compound  system  theory  remark  ¹¹⁵In nuclear quadrupole coupling constant (C_Q) [MHz]  η (EFG)
low-density amorphous structure of InGaZnO4 at 5.24 grams per cubic centimetre  In atom (bonded to 6 O; 3.83 Å from the defect) at an O vacancy (charge 0; the missing O was bonded to 2 In, 1 Ga and 1 Zn; nearest metals Ga at 1.6 Å, Zn at 1.7 Å, In at 2.5 Å, In at 3.2 Å and Ga at 3.8 Å)  r2SCAN meta-GGA  such values missed their lab check, which had only other elements; a learned potential made the glass  245  0.70